CdI2-type SnSe2, Sn-site Cu (CuSn), sublattice concentration 1/9 / LDA+U (remark: doubtful: it relaxed to a cell whose proportions differ from the given one's by over 8%) / total magnetic moment per cell 0.750 μB / highest spin moment of any atom 0.095 μB
HfZrS2Se2 (space group P3m1), I substituting for Se (site 4 of 4), 1 in 16 / r2SCAN+D3(BJ)-ATM (remark: doubtful) / total magnetic moment per cell 0.257 μB / highest spin moment of any atom 0.042 μB